Simulation summary

VSi$_{2}$ contact to Si(100), with Pt segregated at the interface / r²SCAN / specific interface energy γ$_{i}$ 1.26 J/m²
WSi$_{2}$ contact to Si(100), with Ir segregated at the interface / r²SCAN / specific interface energy γ$_{i}$ 1.32 J/m²
AuIn$_{2}$ contact to ZnO(000-1) / r²SCAN / specific interface energy γ$_{i}$ 0.79 J/m²
ErPt$_{2}$ contact to SiGe(110) / r²SCAN / specific interface energy γ$_{i}$ 0.36 J/m²
Ti$_{5}$Sn$_{3}$ contact to GaSb(100) / r²SCAN / specific interface energy γ$_{i}$ 0.30 J/m²
ZrGe contact to CdS(0001) / r²SCAN / specific interface energy γ$_{i}$ -0.01 J/m²
IrSi contact to ZnTe(001) / r²SCAN / specific interface energy γ$_{i}$ 1.44 J/m²
V$_{3}$Pd contact to ZnO(10-10) / r²SCAN / specific interface energy γ$_{i}$ 1.14 J/m²